Calculated properties

According to r²SCAN, interstitial S in HfTaC2 in R-3m (remark: with one C atom pushed out of its site) has a relaxation volume Ω_rel of an interstitial sulfur atom of 22.2 Å^3.

According to r²SCAN, interstitial S in TiGeSi in C2/c has a relaxation volume Ω_rel of an interstitial sulfur atom of 21.7 Å^3 and a total magnetic moment of the cell with one extra S atom relative to the pristine cell of 0.00 Bohr magnetons.

At the r²SCAN level, interstitial S in ScHf4N5 in R-3m (remark: with one N atom pushed out of its site) shows a relaxation volume Ω_rel of an interstitial sulfur atom of 23.4 Å^3.

At the r²SCAN level, interstitial S in GaPd9Sn2 in I4mm shows a relaxation volume Ω_rel of an interstitial sulfur atom of 27.2 Å^3 and a total magnetic moment of the cell with one extra S atom relative to the pristine cell of 0.00 Bohr magnetons.

According to r²SCAN, interstitial S in α-divanadium carbide (remark: with one C atom pushed out of its site) has a relaxation volume Ω_rel of an interstitial sulfur atom of 13.5 Å^3.

According to r²SCAN, interstitial S in C2HfMo in R3m (remark: with one C atom pushed out of its site) has a relaxation volume Ω_rel of an interstitial sulfur atom of 17.2 Å^3.

At the r²SCAN level, interstitial S in Zr4SiC3 in P63/mmc (remark: with one Si atom pushed out of its site) shows a relaxation volume Ω_rel of an interstitial sulfur atom of 4.8 Å^3.

At the r²SCAN level, interstitial S in CaGdO2 in R-3m (remark: with one O atom pushed out of its site) shows a relaxation volume Ω_rel of an interstitial sulfur atom of 34.1 Å^3.